Computed values

TiN(111), with a full layer of O in the places of the next N, and H on one O in three, O atom (bonded to 3 Ti of the surface) of adsorbed atomic O, coverage 1.08 per nm² by r2SCAN ΔSCF on r2SCAN+rVV10 geometries (remark: its lab check passed, but had no case like this; an idealized termination; a bond of the surface opens) -> core-level O 1s binding energy (from the Fermi level, calibrated to one measured line) 530.72 eV
Mo(110)-(2×1) with 0.5 ML of O in threefold hollow sites, surface O atom (bonded to 3 Mo, and to Hf of the adsorbate; 0.1 Å above the adsorbate-free surface's top heavy atom; one of 2 alike) beside intact adsorbed HfF4, adsorption density 0.89 nm⁻² by r2SCAN ΔSCF on r2SCAN+rVV10 geometries (remark: its lab check passed, but had no case like this) -> core-level O 1s binding energy (from the Fermi level, calibrated to one measured line) 530.64 eV
OH-terminated MgO(111) with a bridging OH density of 13.1 nm⁻², surface O atom (bonded to 3 Mg, and to Si of the adsorbate; 0.2 Å above the adsorbate-free surface's top heavy atom) beside the adsorbed product of the step O-H* + SiMe3(NMe2) → O-SiMe3* + HNMe2, adsorption density 1.09 nm⁻² by HSE06 ΔSCF on r2SCAN+rVV10 geometries (remark: its lab check passed, but had no case like this; the product may have lower forms) -> core-level O 1s binding energy (from the vacuum level of the adsorbate-free surface, calibrated to one measured line) 533.58 eV, core-level O 1s binding-energy shift (relative to the substrate's own line) 1.49 eV
α-cristobalite SiO₂(101) slab with single (Q3) silanols at a coverage of 4.9 nm⁻², surface O atom (bonded to H and Si, and to Hf of the adsorbate; donating an H bond to O; level with the adsorbate-free surface's top heavy atom) beside the adsorbed product of the step O-HfCl3* + H2Se → O-HfCl2(SeH)* + HCl (earlier: HfCl4 binds at O-H and loses Cl as HCl), adsorption density 0.61 nm⁻² by r2SCAN ΔSCF on r2SCAN+rVV10 geometries (remark: its lab check passed, but had no case like this; the product may have lower forms) -> core-level O 1s binding energy (from the vacuum level of the adsorbate-free surface, calibrated to one measured line) 539.43 eV, core-level O 1s binding-energy shift (relative to the substrate's own line) 1.46 eV, initial-state part of the O 1s shift (relative to the substrate's own line) 1.39 eV, final-state (screening) part of the O 1s shift (relative to the substrate's own line) 0.07 eV
hydroxylated (001) face of monoclinic-phase ZrO₂ bearing 7.5 bridging OH groups per square nanometer, surface O atom (bonded to H and 2 Zr; donating an H bond to O; 0.7 Å below the surface's top heavy atom; one of 4 alike) by r2SCAN ΔSCF on r2SCAN+rVV10 geometries (remark: its lab check passed, but had no case like this) -> core-level O 1s binding energy (from the vacuum level, calibrated to one measured line) 536.41 eV, core-level O 1s binding-energy shift (relative to the substrate's own line) 1.38 eV, initial-state part of the O 1s shift (relative to the substrate's own line) 0.35 eV, final-state (screening) part of the O 1s shift (relative to the substrate's own line) 1.03 eV
α-Al₂O₃ (0001) (hydroxylated, bridging OH: 15.3 nm⁻²), surface O atom (bonded to H and 2 Al, and to Zr of the adsorbate; donating 2 H bonds to O; level with the adsorbate-free surface's top heavy atom; one of 3 alike) beside intact adsorbed ZrCl4, adsorption density 0.73 nm⁻² by PBEsol ΔSCF on r2SCAN+rVV10 geometries (remark: its lab check passed, but had no case like this) -> core-level O 1s binding energy (from the vacuum level of the adsorbate-free surface, calibrated to one measured line) 536.05 eV, core-level O 1s binding-energy shift (relative to the substrate's own line) 1.71 eV
gaseous trimethoxo(pentamethylcyclopentadienyl)titanium (Ti(C5Me5)(OMe)3), O atom (bonded to C and Ti; one of 3 alike), single molecule in vacuum by RPBE ΔSCF on r2SCAN+rVV10 geometries -> core-level O 1s binding energy (from the vacuum level, calibrated to one measured line) 536.09 eV, core-level O 1s binding-energy shift (relative to O bonded to 2 H in gaseous H2O) -3.81 eV
Si(100)-(2×1), with one OH and one H on each dimer, and every OH on the same side of the row, O atom (in CH2O2; bonded to H and C) of reacted HCOOH (inserted into a surface Si-Si bond), coverage 0.85 per nm² by PBEsol ΔSCF on r2SCAN+rVV10 geometries (remark: other products may be lower) -> core-level O 1s binding energy (from the vacuum level of the adsorbate-free surface, calibrated to one measured line) 537.46 eV
amorphous HfO2 with 6.7 OH per nm², surface O atom (bonded to 3 Hf; 3.4 Å below the surface's top heavy atom; one of 6 alike) by PBEsol ΔSCF on r2SCAN+rVV10 geometries (remark: its lab check passed, but had no case like this; one small patch, and a learned potential made the glass) -> core-level O 1s binding energy (from the vacuum level, calibrated to one measured line) 534.58 eV, core-level O 1s binding-energy shift (relative to the substrate's own line) 0.07 eV
bare Ru(0001) surface, O atom (bonded to H and Si, and to Ru of the surface) of intact adsorbed SiMe3(OH), adsorption density 0.99 nm⁻² by r2SCAN ΔSCF on r2SCAN+rVV10 geometries (remark: its lab check passed, but had no case like this) -> core-level O 1s binding energy (from the Fermi level, calibrated to one measured line) 532.41 eV
bare non-crystalline InGaZnO₄, O atom (bonded to H and C; donating an H bond to O) of intact adsorbed acetic acid, adsorption density 0.86 nm⁻² by HSE06 ΔSCF on r2SCAN+rVV10 geometries (remark: its lab check passed, but had no case like this; one small patch, and a learned potential made the glass; at best metastable, as a reacted form is lower) -> core-level O 1s binding energy (from the vacuum level of the adsorbate-free surface, calibrated to one measured line) 538.68 eV, core-level O 1s binding-energy shift (relative to the substrate's own line) 2.64 eV
hydroxylated wurtzite ZnO(10-10), with 3.0 terminal OH, 3.0 bridging OH and 3.0 H2O per nm², surface O atom (bonded to H and 3 Zn; donating an H bond to O; 1.6 Å below the surface's top heavy atom; one of 4 alike) by r2SCAN ΔSCF on r2SCAN+rVV10 geometries -> core-level O 1s binding energy (from the vacuum level, calibrated to one measured line) 536.60 eV, core-level O 1s binding-energy shift (relative to the substrate's own line) 1.65 eV, initial-state part of the O 1s shift (relative to the substrate's own line) 0.81 eV, final-state (screening) part of the O 1s shift (relative to the substrate's own line) 0.84 eV
Si-terminated bare CoSi₂(111) surface (outermost trilayer Si-Co-Si), O atom (bonded to C, and to Si and Co of the surface) of intact adsorbed HCHO, adsorption density 0.91 nm⁻² by r2SCAN ΔSCF on r2SCAN+rVV10 geometries (remark: its lab check passed, but had no case like this) -> core-level O 1s binding energy (from the Fermi level, calibrated to one measured line) 531.45 eV
bare NiSi(010), in the setting Pnma, whose b is the shortest axis, O atom (bonded to C, and to Si of the surface) of intact adsorbed acetic acid, coverage 0.89 per nm² by r2SCAN ΔSCF on r2SCAN+rVV10 geometries (remark: its lab check passed, but had no case like this; the thin slab distorts; the surface is metastable, as it has a lower form; at best metastable, as a reacted form is lower) -> core-level O 1s binding energy (from the Fermi level, calibrated to one measured line) 531.61 eV
metal-insulator-metal stack (amorphous HfO₂, TiN(001) electrodes), added O atom (bonded to 5 Ti at 2.05 to 2.26 Å; in the electrode's outer plane) at O on N's site (in the electrode's outer plane) in a stack by LAK ΔSCF on r2SCAN geometries (remark: atoms' shifts narrowly missed their lab check; one small model of the interface; the stack has a lower, rebuilt form; the oxide's binding energies are probably too high) -> core-level O 1s binding energy (from the Fermi level, calibrated to one measured line) 530.71 eV
bare, unpassivated (110) InP, O atom (bonded to C, and to In of the surface) of intact adsorbed acetic acid, adsorption density 0.68 nm⁻² by HSE06 ΔSCF on r2SCAN+rVV10 geometries (remark: its lab check passed, but had no case like this; less sure, as electrons probably drifted into a level that the hole pulls down) -> core-level O 1s binding energy (from the vacuum level of the adsorbate-free surface, calibrated to one measured line) 537.57 eV